First-principles data

Within DFT (LDA), rhombohedral In2PSb [R3m] is found to have an average DOS within approximately ±0.2 eV of the Fermi level of 0.043 states/eV per atom.
Within DFT (PBEsol), a cubic LiAg2Cd(110) slab [Fm-3m] (6.9 Å film) (remark: doubtful) is found to have an average DOS within approximately ±0.2 eV of the Fermi level of 0.381 states/eV per atom.